First-principles data

## tetragonal rutile VO₂, Ga replacing vanadium, 1 of 8 replaced
DFT-PBEsol results
density of states within about 0.4 eV of the Fermi energy: 0.504 states/eV per atom
spin polarization near the Fermi level: 67.07 %
M_tot per cell: 5.976 μ_B
largest local magnetic moment (spin contribution): 0.889 μ_B

## CoAgAl2 [P-3m1], (11-20) surface, 8.5 Å film
DFT-HSE06 results
computed band gap E_g: 0.0 eV

## hexagonal VTaSi [P6̄2m, no. 189]
DFT-HSE06 results
density of states within about 0.4 eV of the Fermi energy: 0.176 states/eV per atom
spin polarization near the Fermi level: -17.76 %
largest local magnetic moment (spin contribution): 1.548 μ_B

## cubic Fe₁₁Si₅ [Pm3̄m, no. 221], Pb replacing Si (site 3 of 3), 1 of 10 replaced
OFR2 results
density of states within about 0.4 eV of the Fermi energy: 0.764 states/eV per atom
spin polarization near the Fermi level: 38.26 %
M_tot per cell: 25.19 μ_B
largest local magnetic moment (spin contribution): 2.648 μ_B

## tetragonal Rh₃Hf₂Y [P4/mmm, no. 123], neutral vacancy on the Rh sublattice (13-fold site), vs. pure elements, 24 atoms/cell
optB88-vdW results
remark: doubtful: it includes the strain energy of another functional's geometry
formation energy: 2.5 eV

## (100) monoclinic Bi₂In₃Ba₂ surface [C2/m, no. 12], 17.3-Å-thick slab
HSE12s results
work function φ: 3.5 eV

## monoclinic BaSiGe [P2/c, no. 13]
DFT-r2SCAN results
average distance d_avg from Si to the 3 nearest atoms: 2.488 Å

## triclinic In₂ZnS₂Se₂ [P1, no. 1], As replacing Se (site 2 of 2), 1 of 10 replaced
DFT (LDA) results
remark: doubtful: it includes the strain energy of another functional's geometry
energy of substitution: 1.8 eV

## SrCuBi [P63/mmc], (11-20) surface, 9.2 Å film
HSE12 results
computed minimum direct energy gap: 1.129 eV

## cubic TiCuSrH₆ [F4̄3m, no. 216]
DFT-PBEsol results
density of states within about 0.4 eV of the Fermi energy: 0.592 states/eV per atom
spin polarization near the Fermi level: 67.21 %
largest local magnetic moment (spin contribution): 0.794 μ_B

## hexagonal Pd₆SrSi₄ [P6̄m2, no. 187], Ag replacing Pd (12-fold site), 1 of 18 replaced
DFT-HSE06 results
density of states within about 0.4 eV of the Fermi energy: 0.314 states/eV per atom

## Rb5H3Cl2 [C2/m], (010) surface, 6.5 Å film
HSE12s results
remark: doubtful: it includes the strain energy of another functional's geometry
surface energy: 0.2 J m-2

## tetragonal AlSc₄N₅ [I4/m, no. 87], neutral vacancy on the Sc sublattice, supercell size: 30 atoms
WC results
remark: doubtful
M_tot per cell: 1.026 μ_B

## cubic Ir₃Nb [Pm3̄m, no. 221], Ti replacing Ir, 1 of 24 replaced
r²SCAN+SOC results
remark: doubtful: it includes the strain energy of another functional's geometry
energy of substitution: 0.1 eV

## monoclinic GeSi₅ [Cc, no. 9], B replacing Si (site 3 of 5), 1 of 60 replaced
PET-OMat-S (machine-learned potential) results
energy of substitution: 0.4 eV

## monoclinic Al₄Ga₃BN₈ [Cm, no. 8], neutral vacancy on the Al sublattice (site 2 of 3), supercell size: 32 atoms
TASK results
remark: doubtful: the moment doesn't fit the electron count, so bands are partly filled on this k-mesh
computed maximum gap around the Fermi energy: 2.067 eV
computed electronic gap between occupied and empty levels: 0.000 eV

## Cu2Sn [P4/nmm], Bi substituting for Sn, 1 in 8
PET-OMAD-S (machine-learned potential) results
energy of substitution: 0.4 eV

## tetragonal ZnMg₆O₇ [I4/mmm, no. 139], Ag replacing Mg (site 3 of 3), with 8.33% silver
DFT-HSE06 results
computed maximum gap around the Fermi energy: 0.287 eV
computed electronic gap between occupied and empty levels: 0.000 eV

## (100) orthorhombic In₅Ge surface [Cmmm, no. 65], 10.6-Å-thick slab
DFT-PBEsol results
work function φ: 3.9 eV

## (010) monoclinic InHg₂CuSe₄ surface [Cm, no. 8], 10.5-Å-thick slab
DFT-PBEsol results
IP: 4.9 eV

## monoclinic AlIn₃Sb₄ [Cm, no. 8], P replacing Sb (site 6 of 8), 1 of 16 replaced
DFT-PBEsol results
remark: doubtful: it relaxed to a cell whose proportions differ from the given one's by over 8%
energy of substitution: -0.1 eV

## orthorhombic GaTi₃C [Cmmm, no. 65], neutral vacancy on the Ti sublattice (site 3 of 3), vs. pure elements, 30 atoms/cell
DFT-r2SCAN results
formation energy: 2.9 eV

## trigonal GaInSe₂ [P3m1, no. 156], two-dimensional structure, N = 3 layers
r²SCAN+D3(BJ) results
average distance from each atom to its closest neighbor: 2.555 Å
thickness excluding van der Waals radii: 21.58 Å
average spacing between adjacent layers: 8.257 Å

## tetragonal Al₂Au₂Zr [P4/nmm, no. 129]
PET-OMat-S (machine-learned potential) results
C44: 38.06 GPa
Poisson's ratio (Voigt–Reuss–Hill average): 0.395
polycrystalline longitudinal elastic wave velocity v_l: 4.023 km/s
S-wave velocity of the polycrystalline material: 1.677 km/s
Debye temperature from elastic constants: 213.6 K

## trigonal CdBeSSe [P3m1, no. 156]
PBEsol+D3(BJ) results
computed band gap E_g: 1.0 eV

## Ta5Cr [Cmmm], (100) surface, 9.2 Å film
HISS+SOC results
density of states within about 0.2 eV of the Fermi energy: 0.849 states/eV per atom

## cubic GaZnTi₆ [Pm3̄, no. 200]
TM results
density of states within about 0.4 eV of the Fermi energy: 1.170 states/eV per atom

## hexagonal PtTe₂ [P6₃mc, no. 186], two-dimensional structure, N = 2 layers
rVV10 results
density of states within about 0.2 eV of the Fermi energy: 0.370 states/eV per atom

## orthorhombic Al₆Fe [Cmcm, no. 63], Ga replacing Fe, 1 of 4 replaced
DFT-r2SCAN results
unit-cell parameter a: 7.500 Å
b-axis lattice constant: 6.465 Å
c: 8.746 Å
mean dopant–neighbour distance over the 10 closest atoms: 2.685 Å
ΔV/V (per-atom volumes): 3.590 %

## tetragonal Sn₃CdTe₄ [P4/mmm, no. 123]
DFT-PBEsol results
remark: without LO-TO splitting
highest optical phonon frequency at Γ: 113 cm-1

## cubic RhTa₃ [Pm3̄n, no. 223], neutral vacancy on the Rh sublattice, supercell size: 32 atoms
MGGAC results
density of states within about 0.4 eV of the Fermi energy: 0.720 states/eV per atom

## (100) monoclinic TeSe₅ surface [C2, no. 5], 5.3-Å-thick slab
DFT-r2SCAN results
remark: doubtful: it includes the strain energy of another functional's geometry
surface energy: 0.2 J m-2